Simulation summary

HSE06 (relaxed in HSE06) run on amorphous gallium zinc oxide (Ga:Zn = 5:1 in atomic ratio) with interstitial oxygen, site whose relaxed q = 0 state is a peroxy group, bonds in Å: first O to Ga 1.98 and Zn 2.02, second O to Ga 1.89 and Zn 2.06 (remark: a learned potential made the glass; not checked against measurements, and a related check on crystals missed; the RPA puts such levels lower in energy; one site in one model; includes a lasting rearrangement of the glass) finished: (0/-2) CTL below the CBM = 1.59 eV
hybrid DFT (HSE06) run on O-site N dopant in amorphous InGaZnO (In/Ga/Zn = 2/3/1), original O-site coordination: 1 Ga + 3 In at 1.98, 2.14, 2.20 and 2.28 Å, respectively (remark: a learned potential made the glass; not checked against measurements, and a related check on crystals missed; the RPA puts such levels lower in energy; one site in one model) finished: (+1/-1) CTL below the CBM = 0.51 eV
HISS run on amorphous gallium zinc oxide (Ga:Zn = 1:2 in atomic ratio) with interstitial oxygen, averaged across sites (remark: a learned potential made the glass; not checked against measurements, and a related check on crystals missed) finished: (0/-2) CTL below the CBM = 1.74 eV, (0/-2) CTL above the VBM = 1.93 eV
HISS run on amorphous indium zinc oxide (In:Zn = 2:1 in atomic ratio) with interstitial oxygen, site whose relaxed geometry at charge 0 is a peroxide anion, cation neighbors In at 2.11 and 2.23 Å for one O, Zn at 1.97 Å and In at 2.20 Å for its partner (remark: a learned potential made the glass; not checked against measurements, and a related check on crystals missed; a single hole may be bound too weakly; one site in one model; includes a lasting rearrangement of the glass) finished: (0/-1) CTL below the CBM = 0.65 eV, (-1/-2) CTL below the CBM = 1.59 eV, acceptor ionization energy (0/-1) = 2.20 eV, (-1/-2) CTL above the VBM = 1.26 eV
HISS run on substitutional Cl on the O site in amorphous In-Ga-O (In:Ga = 1:2), averaged across sites (remark: a learned potential made the glass; not checked against measurements; some of its traps are shallow in r2SCAN, and may ionise in a larger cell) finished: (+1/-1) CTL below the CBM = -0.27 eV
HSE06 (relaxed in HSE06) run on interstitial O in amorphous In-Ga oxide (In:Ga = 2:1), at a site where it rests at charge 0 as a peroxide ion, with O bonded to In at 2.18 Å, In at 2.23 Å, In at 2.26 Å, and O bonded to In at 2.17 Å, In at 2.43 Å, In at 2.56 Å (remark: a learned potential made the glass; not checked against measurements, and a related check on crystals missed; one site in one model; a lower form of another sort isn't counted) finished: (-1/-2) CTL below the CBM = 1.73 eV, (-1/-2) CTL above the VBM = 0.89 eV
DD-RSH-CAM run on α-aluminum trifluoride, Tiᵢ (remark: a lower state may be missing; less sure for a partly filled d or f shell; a charge may not be stable; the host's gap may be too wide; this method missed its lab check) finished: (-2/-3) CTL below the CBM = 0.16 eV
hybrid DFT (HSE06) run on tungstic oxide (space group #14), Sb_W (remark: the host's gap is unsure; not checked against measurements) finished: (-1/-2) CTL below the CBM = 0.36 eV
DD-PBE0 run on interstitial oxygen in amorphous indium gallium zinc oxide (In:Ga:Zn = 10:1:1), where at net charge 0 the defect is a peroxide dumbbell, its two O ends bound to In at 2.17/2.21 Å and 2.16/2.24 Å respectively (remark: a learned potential made the glass; not checked against measurements, and a related check on crystals missed; a single hole may be bound too weakly; one site in one model) finished: (-1/-2) CTL below the CBM = 1.12 eV, (-1/-2) CTL above the VBM = 1.60 eV
HSE06 (relaxed in HSE06) run on interstitial oxygen in amorphous indium gallium zinc oxide (In:Ga:Zn = 2:1:3), at a site where it rests at charge 0 as a peroxide ion, with O bonded to Zn at 1.98 Å, Zn at 2.06 Å, Zn at 2.07 Å, and O bonded to Zn at 1.92 Å, In at 2.20 Å (remark: a learned potential made the glass; not checked against measurements, and a related check on crystals missed; the RPA puts such levels lower in energy; one site in one model) finished: (0/-2) CTL below the CBM = 0.83 eV
HISS run on amorphous indium magnesium oxide (In:Mg = 5:1 in atomic ratio) with interstitial hydrogen, simulation cell of 145 atoms, sample ID 5 (remark: a learned potential made the glass; not checked against measurements) finished: E_CBM − ε(+1/-1) for the lowest-energy site at each q (hydride only at q = -1) = -0.95 eV, energy separation EC − ET for the +1/-1 transition between the lowest-energy sites of the two charge states = -0.79 eV
HSE06 (relaxed in HSE06) run on an interstitial O2 molecule in amorphous In-Ga-Zn oxide (In:Ga:Zn = 3:1:1), mean over sites beside voids (remark: a learned potential made the glass; not checked against measurements, and a related check on crystals missed) finished: (-1/-2) CTL below the CBM = 0.14 eV